Simulation summary

crystal, system, theory, remark, s-channel spin population in the atom's projector augmented-wave sphere [electrons], p spin population ρp inside the atom's PAW sphere [electrons], local d spin magnetization in the PAW sphere [electrons]
"a-InGaZnO4 (low density, 4.75 g/cc)", "Ga atom (neighbours O at 1.81, 1.83 and 1.83 Å; nearest metal In at 3.02 Å; 2.05 Å from the defect) at an O vacancy (charge +1; the missing O was bonded to 2 In, 1 Ga and 1 Zn; nearest metals Ga at 2.1 Å, In at 2.1 Å, Zn at 2.6 Å, In at 2.6 Å and Zn at 3.5 Å)", LAK on r2SCAN geometries, a learned potential made the glass; this form is never the stable one in HSE06, 0.030, 0.032, 0.013